Computed values

According to DFT (PBEsol), polar orthorhombic (Pca21) ZrO2 with Ce on 12.5% of the cation sites ((111) film at 0% biaxial strain, one quasi-random Zr28Ce4O64 cell, single domain, axis 1 the long one and 3 along the polarization as counted from fluorite) (remark: not checked against measurements) has an elastic constant C44 of 75 GPa, an elastic constant C55 of 73 GPa and an elastic constant C66 of 105 GPa. According to ωB97X-D3(BJ), gaseous InMe2(Me-amd) (name: (N,N'-dimethylacetamidinato)dimethylindium) has a In-C distance (center to ligand) of 2.144 Å, a In-N distance (center to ligand) of 2.222 Å, a C-In-C angle of 131 degrees, a C-In-N angle of 111 degrees and a N-In-N angle of 60 degrees. At the rev-vdW-DF2 level, the reaction Ru(C6H6)(chd)* + O* → Ru(cyclo[CH2CHCHCHCHCH])(C6H6)* + OH* on Ru(10-15) (chd: 1,3-cyclohexadiene) shows a C-H distance in the transition state (breaking bond) of 1.50 Å, a H-O distance in the transition state (forming bond) of 1.13 Å, a magnitude of the transition state's imaginary frequency (rigid slab) of 1066 cm-1, a net Bader charge on the adsorbate in the transition state of -0.91 e and a zero-point correction to the forward barrier of -0.09 eV. At the HSE06 hybrid DFT level, a vacancy of O next to a vacancy of O in monoclinic ZrO2 (P21/c) (charge +1, spin 1/2, on the O site with 4 Zr at a mean 2.21 Å and the O site with 3 Zr at a mean 2.09 Å, about C1 symmetry, nucleus: Zr with 6 O at 2.05 to 2.18 Å, 4.14 Å from the atom with the most spin) (remark: hardly checked against measurements for such a metal; much of the isotropic part may be the PAW potential's error; the isotropic part is numerically unsure by about 3 MHz; the orbital term is left out, and may be large; the isotropic part lacks core polarization) shows a principal ⁹¹Zr hyperfine value (smallest in size) of -40.6 MHz, a principal ⁹¹Zr hyperfine value (middle in size) of -45.4 MHz and a principal ⁹¹Zr hyperfine value (largest in size) of -69.4 MHz. At the PBEsol + Landauer transport level, N-terminated rock-salt TaN(111), 7 atomic planes thick, sandwiched between CsCl-type RuAl(110) (written from the bottom layer up, lattice-matched with 8:12:8 surface cells, strains up to 3%, close-packed rows misoriented by 7° at the lower interface and 7° at the upper) (remark: the same calculation in r2SCAN missed its lab check on sharp joins of pure metals; an idealized interface; a layer is distorted or partly rebuilt) shows a specific resistance of 4.52 fΩ m², a mean electron reflection probability of 86.0 % and a Landauer conductance per area of 0.1902 ×10¹⁵ S/m². According to r2SCAN+rVV10, a periodically repeated stack of (001)-oriented TiO2 and ZrO2 layers on a common anatase lattice (2/2 cation-plane stacking, zero stress, P21/m symmetry) (remark: not checked against measurements) has a share of O in the valence band edge of 0.96, a share of Ti in the conduction band edge of 0.91 and a share of O in the conduction band edge of 0.08. According to rev-vdW-DF2, RuCl* + * → Ru* + Cl* on Al-terminated RuAl(100), with * a surface site has a Ru-Cl distance in the transition state (breaking bond) of 3.09 Å, a magnitude of the transition state's imaginary frequency (rigid slab) of 88 cm-1, a net Bader charge on the adsorbate in the transition state of -2.64 e and a zero-point correction to the forward barrier of -0.02 eV. According to r2SCAN+rVV10 on rescaled rev-vdW-DF2 geometries, As in place of one Ti atom 2.2 Å below the TiN(100) surface (remark: the same calculation in rev-vdW-DF2 missed its lab check on pure metals) has a substitution energy (As taken from gaseous AsH3 minus 3/2 H2, Ti returned to solid Ti) of 6.72 eV and a segregation energy (from the like site 4.2 Å deep, negative if this site is favored) of 0.05 eV. According to ωB97X-D3(BJ), gaseous Zn(iPr)2⁻ (doublet, anion of: diisopropylzinc) (remark: the ion is at best metastable) has a zero-point energy of 4.988 eV. At the harmonic transition-state theory on rev-vdW-DF2 level, the reaction Ta(NH3)I4* → Ta(NH2)(HI)I3* on N-terminated ε-TaN(10-11) (remark: this method missed its lab check on barriers; only an estimate, as no saddle converged) shows a log10 of the forward rate constant in s⁻¹ (200 °C) of -5.7, a log10 of the forward rate constant in s⁻¹ (300 °C) of -2.4, a log10 of the forward rate constant in s⁻¹ (400 °C) of 0.0 and a log10 of the backward rate constant in s⁻¹ (300 °C) of 6.1. At the LAK on r2SCAN geometries level, an O atom (bonded to 2 Ga and 1 Zn; 3.35 Å from the defect) at interstitial H (charge -1; as a hydroxyl; nearest metals Ga at 2.4 Å, In at 2.5 Å, Zn at 2.6 Å, In at 2.6 Å and Ga at 3.5 Å) in a-InGaZnO4 (cooling rate 3 K/ps) (remark: such values missed their lab check; a learned potential made the glass; metals trap two of the electrons, and in HSE06 such forms are almost never as stable as charge +1; includes a lasting rearrangement of the glass) shows a quadrupole coupling C_Q of ¹⁷O of 3.77 MHz. At the r2SCAN-D4//ωB97X-D3(BJ) level, the product complex of the gas-phase reaction Si(CH3)3(OCH3) + Si(O)(OSiH3)3 → Si(CH2)(CH3)2(OCH3) + Si(OH)(OSiH3)3 (doublet; second reactant: a molecular model of a non-bridging oxygen, which is an Si-O radical; surface modeled: silica) (remark: not checked against measurements) shows an enthalpy at 298 K relative to the separated reactants of -128.8 kJ/mol.